ordered Na<sub>1.25</sub>Li<sub>0.75</sub>O (#215)
functional: PBEsol+D3(BJ)
conduction-band effective mass: 0.42 m₀

In<sub>3</sub>P<sub>2</sub>Sb (#119), (100)-oriented surface, 6.5 Å thick film
functional: PBEsol
ionisation energy: 4.70 eV

ferric oxide (#167)
functional: r2SCAN+rVV10
remark: doubtful: it includes the strain energy of another functional's geometry
ΔH<sub>f</sub>: -1.33 eV/atom
experimental value: Fe2O3 (haematite, R-3c): formation enthalpy = -824.2 kJ/mol (298.15 K)

Te2Se (C2)
functional: PBEsol+D3(BJ)
remark: doubtful: it relaxed to a cell whose proportions differ from the given one's by over 8%
calculated bandgap: 0.00 eV

Sc2GaN3 (I4/mmm), (001) surface, 13.2 Å film
functional: r2SCAN
calculated bandgap: 0.66 eV

ordered HfS<sub>0.5</sub>Se<sub>1.5</sub> (#164)
functional: PBE+D3(BJ)
orientationally averaged effective hole mass (harmonic average): 0.292 m₀

MgTiTa<sub>2</sub>O<sub>8</sub> (#3), ruthenium-for-tantalum substitution (Ru<sub>Ta</sub>) (6-fold site), 1 in every 4 substituted
functional: PBEsol
M<sub>tot</sub> per cell: 3 μ_B

sodium yttrium sulfide (#166), (11-20)-oriented surface, 4.0 Å thick film
functional: PBE
specific surface energy: 0.63 J m⁻²

zirconium disulfide (#164), 2D sheet, 2-layer slab
functional: PBEsol
calculated min. direct gap: 1.581 eV

BiSbTe3, neutral Te vacancy (next to 1 Bi and 2 Sb) in a sheet, 20-atom cell, from the pure elements
functional: LDA
remark: doubtful: it includes the strain energy of another functional's geometry
energy of formation: 1.39 eV

AlB<sub>3</sub>N<sub>4</sub>, 2D sheet
functional: SevenNet-0 (machine-learned potential)
remark: doubtful: the cell and its end members may not have kept one structure
E<sub>mix</sub> (reference: BN and AlN sheets of the same type): 248.1 meV per atom

MgCuAl2 (Cmcm), Au substituting for Cu, 25% Au
functional: PBEsol
average DOS within approximately ±0.4 eV of the Fermi level: 0.276 states/eV per atom

ordered Zr<sub>0.25</sub>Ti<sub>0.75</sub>N (#12)
functional: PBEsol
remark: doubtful: it includes the strain energy of another functional's geometry
ΔH<sub>f</sub>: -1.90 eV/atom

Al8P7As (Cm), Sn substituting for Al (site 5 of 8), 6.25% Sn
functional: PBEsol
calculated largest energy gap near the Fermi level: 0.425 eV
calculated E<sub>gap</sub> (HOMO-LUMO): 0.000 eV

titanium orthosilicate (#31), (100)-oriented surface, 8.5 Å thick film
functional: optB86b-vdW
ionisation energy: 6.44 eV

germanium-I, (111)-oriented surface, 6.7 Å slab, dangling bonds saturated with H
functional: PBE
calculated bandgap: 0.58 eV